DFT results

SnPtS$_{2}$Se$_{2}$, nanosheet, biaxially strained in plane by -1.2% | DFT (PBE) (remark: doubtful) | conduction band minimum below the vacuum level: 5.01 eV